First-principles data

| Crystal | Space group | Case | Functional | Work function [eV] |
|---|---|---|---|---|
| Ti3ON | R-3, no. 148 | (20-25)-oriented surface | r2SCAN meta-GGA | 2.88 |